Ti6CrFe5N2 (R-3m) by r2SCAN → bulk modulus B 170 GPa
Cr2MnGe (P4/nmm, no. 129) by r2SCAN → heat of formation -0.05 eV/atom